DFT results

- W(110) (clean surface), reaction [C8H17S]* + HfCp(NMe2)3 → NMe2* + [C8H17S]Hf(C5H5)(NMe2)2 (HfCp(NMe2)3 = (cyclopentadienyl)tris(dimethylamido)hafnium) at a full inhibitor layer of 1-octanethiol (bound by OctSH → C8H17S* + ½ H2; 6.1 per nm²), less one molecule per cell,, 1.48 nm² periodic slab, gas held at 10 Pa: transition-state theory on optB88-vdW//r²SCAN+rVV10 (remark: not checked against measurements; an inhibitor lifts off the surface, over an unknown barrier; from a constrained structure, not a true saddle; the final products' energy is unknown; with estimated vibrations) log10 of the net rate per site in s⁻¹ at 150 °C, ignoring competing reactions -76.5, log10 of the net rate per site in s⁻¹ at 250 °C, ignoring competing reactions -63.3, log10 of the net rate per site in s⁻¹ at 350 °C, ignoring competing reactions -54.2
- bare (100) face of TiN, reaction [C4H9S]* + Ru(acac)2(CO)2 → [C4H9S]Ru(acac)2(CO)* + CO (Ru(acac)2(CO)2 = bis(acetylacetonato)dicarbonylruthenium) at a full inhibitor layer of butanethiol (bound by BuSH → C4H9S* + ½ H2; 5.6 per nm²), 1.78 nm² periodic slab, gas held at 10 Pa: transition-state theory on optB88-vdW//r²SCAN+rVV10 (remark: not checked against measurements; from a constrained structure, not a true saddle; the final products' energy is unknown; the reference layer relaxed to a lower form; with estimated vibrations) log10 of the net rate per site in s⁻¹ at 150 °C, ignoring competing reactions -76.3, log10 of the net rate per site in s⁻¹ at 250 °C, ignoring competing reactions -62.7, log10 of the net rate per site in s⁻¹ at 350 °C, ignoring competing reactions -53.5
- aminated monoclinic HfO₂(001) with 3.8 × 10¹⁴ cm⁻² bridging NH₂ and 3.8 × 10¹⁴ cm⁻² bridging OH, reaction Hf(NMe2)4 → HfC8H24N4(H)* (in which the surface's O-H bond parts, with what it took from the surface in brackets; Hf(NMe2)4 = tetrakis(dimethylamido)hafnium), 1.06 nm² periodic slab, gas held at 10 Pa: transition-state theory on rev-vdW-DF2//r²SCAN+rVV10 (remark: this method missed its lab check on sticking probabilities; crowded by its periodic images; the product can fall back, so it assumes a further step that takes 1 s; the slab has a lower form; with estimated vibrations) log10 of the net rate per site in s⁻¹ at 150 °C, ignoring competing reactions -1.6, log10 of the net rate per site in s⁻¹ at 250 °C, ignoring competing reactions -5.1, log10 of the net rate per site in s⁻¹ at 350 °C, ignoring competing reactions -7.4, log10 of the net rate per site in s⁻¹ at 450 °C, ignoring competing reactions -9.1
- methylated amorphous SiO2 (a model of SiOCH), with 2.8 Si-CH3 and 1.4 OH per nm², carrying the product of O-H* + Mo(cht)(CO)3 → O-Mo(CO)3(cht·H)*, reaction Mo(CO)3(cht·H)* + H2 → Mo(CO)2(cht·H)(H2)* + CO, 1.45 nm² cell, gas at 10 Pa: transition-state theory on ωB97M-V//r²SCAN+rVV10 (remark: not checked against measurements; an unconfirmed saddle; one patch of a glass that a learned potential made; the ligand could probably leave far faster unaided; the precursor's own reaction is doubtful; the slab may have a lower form; with estimated vibrations) log10 of the net rate per site in s⁻¹ at 150 °C, ignoring competing reactions -6.5, log10 of the net rate per site in s⁻¹ at 250 °C, ignoring competing reactions -4.8, log10 of the net rate per site in s⁻¹ at 350 °C, ignoring competing reactions -3.7, log10 of the net rate per site in s⁻¹ at 450 °C, ignoring competing reactions -2.9
- H–Si(110) (every top-layer Si singly H-terminated), reaction Si-H* + HfCl4 → Si-HfCl3* + HCl, 1.25 nm² periodic slab, gas held at 10 Pa: transition-state theory on rev-vdW-DF2//r²SCAN+rVV10 (remark: this method missed its lab check on sticking probabilities; with estimated vibrations) log10 of the net rate per site in s⁻¹ at 150 °C, ignoring competing reactions -21.6, log10 of the net rate per site in s⁻¹ at 250 °C, ignoring competing reactions -17.5, log10 of the net rate per site in s⁻¹ at 350 °C, ignoring competing reactions -14.7, log10 of the net rate per site in s⁻¹ at 450 °C, ignoring competing reactions -12.7
- Cu(111) (clean surface), reaction AlCl3 → AlCl2* + Cl* at a full inhibitor layer of aniline (bound by aniline → C6H6N* + ½ H2; 5.4 per nm²), less one molecule per cell,, 1.48 nm² periodic slab, gas held at 10 Pa: transition-state theory on optB88-vdW//r²SCAN+rVV10 (remark: not checked against measurements; from a constrained structure, not a true saddle; the product can fall back, so it assumes a further step that takes 1 s; the top may be a constrained point on the way into the layer; with estimated vibrations) log10 of the net rate per site in s⁻¹ at 150 °C, ignoring competing reactions -9.4, log10 of the net rate per site in s⁻¹ at 250 °C, ignoring competing reactions -9.8, log10 of the net rate per site in s⁻¹ at 350 °C, ignoring competing reactions -10.1
- bare Ru(0001), reaction Ru(tmm)(CO)3 → Ru(tmm)(CO)2* + CO* (Ru(tmm)(CO)3 = tricarbonyl(trimethylenemethane)ruthenium) at a full inhibitor layer of phenol (bound by phenol → C6H5O* + ½ H2; 2.5 per nm²), less one molecule per cell,, 1.57 nm² cell, gas at 10 Pa: transition-state theory on rev-vdW-DF2//r²SCAN+rVV10 (remark: not checked against measurements; the product can fall back, so it assumes a further step that takes 1 s; with estimated vibrations) log10 of the net rate per site in s⁻¹ at 150 °C, ignoring competing reactions -2.1, log10 of the net rate per site in s⁻¹ at 250 °C, ignoring competing reactions -1.7, log10 of the net rate per site in s⁻¹ at 350 °C, ignoring competing reactions -1.4
- a-WO₃ with 4.1 OH/nm² (W native oxide model), reaction O-H* + Ru(PhEt)(Et-chd) → O-Ru(PhEt)(Et-chd·H)* (Ru(PhEt)(Et-chd) = (1-ethyl-1,4-cyclohexadiene)(ethylbenzene)ruthenium), 1.46 nm² periodic slab, gas held at 10 Pa: transition-state theory on HSE06-D3(BJ)//r²SCAN+rVV10 (remark: r2SCAN+rVV10 missed its lab check on sticking probabilities; a higher saddle may lie on the way; a lower path may exist; an electron probably moves on adsorption; an upper limit; crowded by its periodic images; its electronic state is in doubt; one patch of a glass that a learned potential made; the adsorbed molecule is an ion; the product can fall back, so it assumes a further step that takes 1 s; with estimated vibrations) log10 of the net rate per site in s⁻¹ at 150 °C, ignoring competing reactions -4.4, log10 of the net rate per site in s⁻¹ at 250 °C, ignoring competing reactions -3.9, log10 of the net rate per site in s⁻¹ at 350 °C, ignoring competing reactions -3.6, log10 of the net rate per site in s⁻¹ at 450 °C, ignoring competing reactions -3.8